Relaxed structures from a DFT study of a vacancy of La next to interstitial H in LaAlO3 (R-3c)

They can include metastable forms, forms that only their symmetry keeps from distorting, and reference structures, such as a clean host or a free molecule. Many lattices were held, and may come from another functional. Learned potentials proposed many of the starting structures, and made any amorphous part.

A supercell with the defect (16 Al, 1 H, 15 La and 48 O atoms, charge -2), relaxed in r2SCAN:
80
Lattice="0 -6.1994 8.7408 -5.3688 3.0997 8.7408 -5.3688 -3.0997 -8.7408" pbc="T T T"
La -5.286 -3.162 -5.403
O -5.423 -4.599 -3.353
O -4.127 -2.151 -3.276
O -6.798 -2.337 -3.181
Al -5.324 -3.137 -2.199
La -5.323 -6.156 -1.132
O -6.639 -4.026 -1.083
O -4.008 -3.819 -1.072
La -2.674 -1.653 -1.15
La -8.047 -1.586 -1.083
O -5.454 -1.597 -1.024
O -5.265 -7.662 0.97
O -7.972 -3.032 1.002
O -2.587 -3.022 0.994
O -6.826 -0.597 1.03
La -5.354 -3.088 1.06
O -1.453 -0.583 1.094
O -6.822 -5.463 1.199
O -4.123 -5.238 1.159
O -9.512 -0.818 1.191
O -4.155 -0.822 1.216
Al -5.383 -6.205 2.198
Al -8.048 -1.546 2.232
Al -2.686 -1.546 2.186
O -6.544 -2.277 3.108
O -3.945 -6.928 3.211
O -9.333 -2.51 3.225
O -1.235 -2.283 3.168
O -6.605 -7.197 3.25
La -2.657 -4.675 3.27
La -8.09 -4.61 3.263
O -3.893 -2.551 3.273
O -8.111 0.011 3.26
La -5.434 -0.019 3.322
O -5.537 -4.723 3.443
O -2.801 -0.082 3.391
Al -5.345 -3.049 4.34
Al -8.04 -7.741 4.362
Al -10.706 -3.079 4.391
Al -8.044 1.493 4.386
O -7.903 -6.06 5.326
O -5.178 -1.457 5.337
O -2.631 -6.132 5.368
O -1.501 -3.719 5.432
La -5.341 -6.243 5.462
O -6.931 -3.495 5.464
H -7.416 -2.654 5.465
La -2.66 -1.531 5.461
O -6.727 0.847 5.538
O -4.084 0.991 5.497
O -9.569 -3.989 5.586
O -4.224 -3.933 5.601
Al -5.401 -0.018 6.535
Al -2.699 -4.657 6.565
Al -8.108 -4.644 6.586
O -1.215 -5.366 7.537
O -6.564 -5.318 7.485
O -3.928 -0.734 7.558
O -9.268 -5.648 7.651
O -3.887 -5.628 7.675
O -2.784 -3.169 7.747
La -5.389 -3.051 7.667
O -6.58 -0.921 7.699
O -8.178 -3.216 7.816
O -5.46 1.48 7.758
Al -5.358 -6.191 8.729
Al -0.003 -6.196 8.741
Al -8.059 -1.551 8.694
Al -2.686 -1.551 8.744
O -5.278 -4.574 9.728
La -2.674 -4.663 9.832
O -4.128 -2.15 9.835
La -5.381 0.024 9.832
La -8.069 -4.655 9.865
O -6.809 -2.359 9.922
Al -5.366 -3.098 10.924
O -3.917 -3.825 11.921
O -6.618 -4.01 12.008
O -5.454 -1.614 12.109
La -5.396 -3.11 14.204

A supercell with the defect (16 Al, 1 H, 15 La and 48 O atoms, charge -2), relaxed in HSE06:
80
Lattice="0 -6.1994 8.7408 -5.3688 3.0997 8.7408 -5.3688 -3.0997 -8.7408" pbc="T T T"
La -5.281 -3.168 -5.4
O -5.425 -4.588 -3.371
O -4.138 -2.134 -3.276
O -6.814 -2.336 -3.161
Al -5.325 -3.139 -2.198
La -2.672 -1.661 -1.153
La -5.318 -6.158 -1.133
O -6.625 -4.056 -1.081
O -3.999 -3.816 -1.08
La -8.046 -1.592 -1.082
O -5.467 -1.609 -1.007
O -5.256 -7.646 0.948
O -7.961 -3.018 0.983
O -2.579 -3.007 0.977
O -6.84 -0.57 1.027
La -5.351 -3.085 1.055
O -1.468 -0.558 1.093
O -6.844 -5.467 1.222
O -4.14 -5.213 1.161
O -9.529 -0.817 1.208
O -4.174 -0.823 1.237
Al -5.384 -6.205 2.199
Al -8.048 -1.546 2.23
Al -2.686 -1.546 2.186
O -6.53 -2.275 3.091
O -1.221 -2.282 3.149
O -3.928 -6.923 3.193
O -9.323 -2.533 3.22
O -6.584 -7.229 3.253
La -2.653 -4.68 3.27
La -8.089 -4.613 3.262
O -3.88 -2.577 3.274
O -8.118 0.005 3.267
La -5.435 -0.024 3.321
O -2.811 -0.096 3.41
O -5.549 -4.736 3.461
Al -5.343 -3.051 4.339
Al -8.038 -7.742 4.362
Al -10.707 -3.08 4.39
Al -8.043 1.492 4.384
O -2.623 -6.119 5.347
O -7.893 -6.046 5.307
O -5.168 -1.445 5.32
O -1.518 -3.694 5.434
La -5.344 -6.239 5.461
O -6.941 -3.479 5.464
H -7.424 -2.642 5.464
La -2.659 -1.529 5.461
O -4.097 1.017 5.494
O -9.586 -3.991 5.604
O -4.241 -3.935 5.62
O -6.737 0.853 5.554
Al -5.4 -0.017 6.534
Al -2.7 -4.659 6.565
Al -8.108 -4.646 6.586
O -1.197 -5.364 7.517
O -6.547 -5.313 7.466
O -3.91 -0.733 7.538
O -9.251 -5.672 7.651
O -3.869 -5.662 7.672
La -5.387 -3.054 7.669
O -6.566 -0.94 7.703
O -8.186 -3.227 7.831
O -2.799 -3.186 7.769
O -5.468 1.468 7.775
Al -5.357 -6.19 8.728
Al -0.004 -6.195 8.74
Al -8.059 -1.551 8.695
Al -2.688 -1.552 8.744
O -5.263 -4.558 9.705
La -2.674 -4.662 9.831
O -4.147 -2.117 9.835
La -5.383 0.029 9.831
La -8.073 -4.656 9.868
O -6.827 -2.363 9.94
Al -5.365 -3.098 10.922
O -3.894 -3.821 11.898
O -6.598 -4.037 12.005
O -5.464 -1.629 12.129
La -5.399 -3.109 14.203

A supercell with the defect (16 Al, 1 H, 15 La and 48 O atoms, charge -2), relaxed in PBEsol:
80
Lattice="0 -6.1994 8.7408 -5.3688 3.0997 8.7408 -5.3688 -3.0997 -8.7408" pbc="T T T"
La -5.282 -3.167 -5.402
O -5.426 -4.585 -3.376
O -4.141 -2.129 -3.276
O -6.817 -2.337 -3.155
Al -5.328 -3.137 -2.198
La -2.671 -1.66 -1.151
La -5.321 -6.161 -1.131
O -6.621 -4.062 -1.082
O -3.996 -3.813 -1.082
La -8.045 -1.593 -1.083
O -5.472 -1.612 -1.005
O -5.249 -7.641 0.941
O -7.957 -3.016 0.979
O -2.572 -3.005 0.971
O -6.846 -0.566 1.026
La -5.351 -3.085 1.054
O -1.473 -0.55 1.095
O -6.848 -5.47 1.225
O -4.14 -5.205 1.163
O -9.533 -0.82 1.212
O -4.181 -0.826 1.242
Al -5.383 -6.204 2.2
Al -8.047 -1.547 2.227
Al -2.687 -1.547 2.187
O -6.525 -2.273 3.086
O -1.215 -2.282 3.144
O -6.579 -7.241 3.249
O -3.924 -6.922 3.191
O -9.319 -2.542 3.218
La -2.652 -4.681 3.269
La -8.089 -4.615 3.26
O -3.875 -2.588 3.272
O -8.122 0.003 3.269
La -5.432 -0.023 3.319
O -2.819 -0.1 3.417
O -5.556 -4.742 3.467
Al -5.346 -3.054 4.341
Al -8.038 -7.741 4.363
Al -10.71 -3.082 4.389
Al -8.043 1.495 4.383
O -2.621 -6.116 5.342
O -7.886 -6.043 5.299
O -5.162 -1.44 5.313
O -1.522 -3.689 5.43
La -5.342 -6.241 5.461
O -6.945 -3.469 5.465
H -7.436 -2.619 5.466
La -2.658 -1.528 5.46
O -4.1 1.025 5.499
O -9.591 -3.993 5.608
O -4.247 -3.938 5.627
O -6.739 0.856 5.56
Al -5.397 -0.016 6.535
Al -2.701 -4.659 6.563
Al -8.104 -4.646 6.583
O -1.191 -5.361 7.511
O -6.54 -5.311 7.462
O -3.905 -0.732 7.533
O -9.246 -5.683 7.649
O -3.863 -5.672 7.673
La -5.386 -3.055 7.671
O -6.559 -0.95 7.703
O -8.192 -3.231 7.837
O -2.802 -3.19 7.773
O -5.472 1.463 7.781
Al -5.358 -6.191 8.726
Al -0.002 -6.195 8.739
Al -8.059 -1.552 8.698
Al -2.688 -1.552 8.744
O -5.258 -4.556 9.702
La -2.675 -4.66 9.831
O -4.15 -2.112 9.835
La -5.383 0.029 9.831
La -8.074 -4.656 9.869
O -6.831 -2.365 9.943
Al -5.365 -3.098 10.922
O -3.89 -3.821 11.894
O -6.596 -4.043 12.005
O -5.467 -1.631 12.133
La -5.4 -3.109 14.203

A supercell with the defect (16 Al, 1 H, 15 La and 48 O atoms, charge -2), relaxed in RPBE:
80
Lattice="0 -6.1994 8.7408 -5.3688 3.0997 8.7408 -5.3688 -3.0997 -8.7408" pbc="T T T"
La -5.282 -3.167 -5.401
O -5.411 -4.591 -3.369
O -4.133 -2.142 -3.277
O -6.809 -2.337 -3.164
Al -5.322 -3.14 -2.2
La -2.672 -1.659 -1.152
La -5.323 -6.158 -1.131
O -6.625 -4.05 -1.083
O -3.991 -3.823 -1.093
La -8.044 -1.591 -1.083
O -5.464 -1.609 -1.011
O -5.252 -7.646 0.947
O -7.964 -3.02 0.987
O -2.575 -3.008 0.974
O -6.844 -0.573 1.023
La -5.352 -3.086 1.057
O -1.47 -0.555 1.094
O -6.839 -5.466 1.217
O -4.136 -5.21 1.165
O -9.529 -0.821 1.211
O -4.176 -0.826 1.238
Al -5.384 -6.205 2.2
Al -8.047 -1.547 2.232
Al -2.686 -1.546 2.186
O -6.528 -2.273 3.09
O -1.216 -2.281 3.149
O -6.587 -7.232 3.246
O -3.93 -6.926 3.196
O -9.313 -2.531 3.235
La -2.655 -4.681 3.27
La -8.089 -4.612 3.263
O -3.877 -2.583 3.273
O -8.116 -0.006 3.28
La -5.432 -0.02 3.319
O -2.815 -0.097 3.412
O -5.555 -4.737 3.466
Al -5.349 -3.051 4.342
Al -8.038 -7.741 4.362
Al -10.705 -3.08 4.391
Al -8.043 1.489 4.385
O -7.887 -6.042 5.304
O -5.167 -1.443 5.317
O -2.625 -6.123 5.35
O -1.52 -3.696 5.427
La -5.34 -6.245 5.461
O -6.957 -3.45 5.464
H -7.444 -2.606 5.465
La -2.659 -1.53 5.46
O -4.095 1.019 5.501
O -9.587 -3.991 5.605
O -4.247 -3.938 5.623
O -6.741 0.84 5.553
Al -5.401 -0.019 6.534
Al -2.701 -4.659 6.564
Al -8.105 -4.64 6.582
O -1.195 -5.362 7.516
O -6.544 -5.309 7.462
O -3.914 -0.734 7.54
O -9.248 -5.678 7.649
O -3.866 -5.661 7.677
La -5.389 -3.053 7.668
O -6.573 -0.949 7.688
O -8.19 -3.227 7.832
O -2.794 -3.184 7.764
O -5.472 1.465 7.777
Al -5.357 -6.19 8.727
Al -0.003 -6.196 8.74
Al -8.059 -1.552 8.693
Al -2.687 -1.552 8.744
O -5.266 -4.562 9.71
La -2.676 -4.66 9.831
O -4.143 -2.124 9.834
La -5.38 0.024 9.831
La -8.072 -4.656 9.866
O -6.824 -2.362 9.937
Al -5.365 -3.099 10.923
O -3.899 -3.824 11.903
O -6.603 -4.034 12.007
O -5.461 -1.625 12.126
La -5.398 -3.11 14.204
